DFT results

AsBrSr₂ [I4₁/amd, no. 141] was studied in HSE06 hybrid DFT, where its compression modulus equals 29 GPa.
The P$_{\mathrm{O}}$ defect in Na$_{2}$Ba$_{2}$UO$_{2}$S$_{4}$ [P$\bar{1}$, No. 2] (site fraction 1/6) was studied in HSE06 hybrid DFT (remark: doubtful), where its calculated maximum gap around the Fermi energy equals 1.491 eV.
Within optB88-vdW, a neutral Ba-on-Sr antisite (12-fold site) in BaSr2Zn [P4mm] (32-atom cell) is found to have a DOS within ~0.4 eV of E$_{F}$ of 1.041 states/eV per atom.
the W$_{2}$RuSe$_{4}$ (010) surface [P$\bar{1}$, No. 2] (slab thickness = 13.2 Å) was studied in r2SCAN meta-GGA, where its electron affinity equals 4.38 eV.
the SnTe$_{2}$ (10$\bar{1}$1) surface [P$\bar{3}$m1, No. 164] (slab thickness = 9.3 Å) was studied in rev-vdW-DF2, where its DOS within ~0.2 eV of E$_{F}$ equals 0.781 states/eV per atom.
The (110) surface of La4YAu5 [P4/mmm] (10.4 Å film) was studied in r2SCAN meta-GGA, where its γ$_{surf}$ equals 0.81 J m⁻².
Within DFT-LDA, the (10-10) surface of Mg3RhPt2 [P-3m1] (11.4 Å film) is found to have a vacuum work function of 4.36 eV.
The neutral Co$_{\mathrm{Al}}$ defect in CoAl$_{2}$TeO$_{8}$ [Cmmm, No. 65] (pure-element reservoirs, 24-atom supercell) was studied in r2SCAN+rVV10, where its formation energy E$_{f}$ equals 5.08 eV.
Sc3Pd2 [R-3] was studied in r2SCAN meta-GGA, where its DOS within ~0.4 eV of E$_{F}$ equals 1.016 states/eV per atom.
Pb substituting for Al in Hf3AlN [Cmcm] (1 in 6) was studied in r2SCAN meta-GGA, where its substitution energy E$_{sub}$ equals 0.97 eV.
The (110) surface of Co2Pd2Ni [I4mm] (7.4 Å film) was studied in DFT (PBEsol), where its γ$_{surf}$ equals 2.17 J m⁻².
Within HISS, Y$_{3}$Pd$_{2}$Mg [P4/mmm, No. 123] is found to have an average volume per atom of 23.8 Å^3/atom.
Within PET-MAD-S 1.6 (machine-learned potential), the (100) surface of Si3C2Ge [Pmn21] (9.3 Å film) is found to have a γ$_{surf}$ of 1.53 J m⁻².
Within MS-PBEl, KAg3ZrSe4 [P-43m] is found to have a calculated E$_{gap}$ of 1.39 eV.
Lu$_{2}$PbCl$_{2}$ [R$\bar{3}$m, No. 166] was studied in r2SCAN+D3(BJ), where its DOS within ~0.2 eV of E$_{F}$ equals 0.116 states/eV per atom.
Within r2SCAN meta-GGA, HfSi [Fm$\bar{3}$m, No. 225] is found to have a compression modulus of 124 GPa.
Ga$_{5}$AlN$_{2}$As$_{4}$ [Cm, No. 8] was studied in DFT (PBEsol), where its DOS within ~0.4 eV of E$_{F}$ equals 0.043 states/eV per atom.
Ti$_{3}$VC$_{2}$P$_{2}$ [P3m1, No. 156] was studied in DFT (PBEsol), where its DOS within ~0.4 eV of E$_{F}$ equals 0.457 states/eV per atom.
The neutral V$_{\mathrm{Zr}}$ defect in MgZrCo [Cmcm, No. 63] (periodic cell with 36 atoms) was studied in DFT (PBEsol), where its mean outward NN displacement Δr around the defect equals -0.149 angstrom and its maximum host-atom displacement Δr$_{max}$ equals 0.378 angstrom.
Within r2SCAN+rVV10, the Ti$_{\mathrm{Cu}}$ defect in chalcostibite CuSbS$_{2}$ (site fraction 1/8) (remark: doubtful: the moment doesn't fit the electron count, so bands are partly filled on this k-mesh) is found to have a net spin magnetization integrated over the cell of 0.778 μ_B and a largest local magnetic moment (spin contribution) of 0.614 μ_B.
BaSrMgS$_{2}$I$_{2}$ [I4mm, No. 107] was studied in MACE-MPA-0 (machine-learned potential), where its heat of formation equals -1.80 eV per atom.
The (001) surface of IrAsTe [P213] (12.3 Å film) was studied in r2SCAN meta-GGA, where its calculated direct band gap equals 0.562 eV.
W substituting for Nb in SrNbIr2Al [I-4m2] (1 in 5) was studied in DFT (PBEsol), where its DOS within ~0.4 eV of E$_{F}$ equals 0.791 states/eV per atom.
Within rev-vdW-DF2, SbSiTe₃ [Cm, no. 8] is found to have an average volume per atom of 29.0 Å^3/atom.
Within r2SCAN+SOC, the Pt$_{\mathrm{Au}}$ defect in Nb$_{3}$Au$_{2}$ [I4/mmm, No. 139] (site fraction 1/10) is found to have a substitution energy E$_{sub}$ of -0.63 eV.
The As$_{\mathrm{Ge}}$ defect (next to 4 Ir and 2 Pt) in Ir$_{3}$PtGe$_{4}$ [Pm, No. 6] (site fraction 1/16) was studied in HSE06 hybrid DFT, where its DOS within ~0.4 eV of E$_{F}$ equals 0.193 states/eV per atom.
Within r2SCAN+SOC, the Si$_{\mathrm{Ga}}$ defect (site 2 of 3) in MgLa$_{2}$Zn$_{3}$Ga$_{4}$ [C222, No. 21] (site fraction 1/12) (remark: doubtful: it includes the strain energy of another functional's geometry) is found to have a substitution energy E$_{sub}$ of 0.36 eV.
The neutral F$_{\mathrm{i}}$ defect in AcGaF$_{6}$ [R$\bar{3}$m, No. 166] (periodic cell with 24 atoms) was studied in revPBE0, where its calculated maximum gap around the Fermi energy equals 5.909 eV, its calculated HOMO-LUMO energy gap ΔE$_{HL}$ equals 3.078 eV, its net spin magnetization integrated over the cell equals 1 μ_B and its largest local magnetic moment (spin contribution) equals 0.579 μ_B.
An atomically thin sheet of MnS$_{2}$ [R$\bar{3}$m, No. 166] (layer count 1) was studied in rMS-RPBEl, where its vacuum work function equals 5.45 eV.
Within DFT (PBEsol), a neutral C interstitial in Pt2Cu3 [C2/m] (30-atom cell, Cu-rich) is found to have a formation energy E$_{f}$ of 2.19 eV.
Within DFT (PBEsol), the CdPo (110) surface [F$\bar{4}$3m, No. 216] (slab thickness = 7.1 Å) is found to have a calculated E$_{gap}$ of 0.91 eV.
the CoPt$_{2}$Ni$_{3}$ (010) surface [Cm, No. 8] (slab thickness = 7.9 Å) was studied in DFT-LDA, where its net magnetization equals 0.81 Bohr magnetons per atom.